DFT results

Q: What does PBEsol + defect scattering theory give for AlCu3 (space group Pmmn) (with the a axis shorter than b) (remark: not checked against measurements)?
A: The residual resistivity per at.% of excess Cu (dilute limit, with Cu on Al's site as the compensating defect) is 2.66 μΩ cm and the residual resistivity per at.% of excess Al (dilute limit, with Al on Cu's site as the compensating defect, at the 4e Cu site) is 2.46 μΩ cm.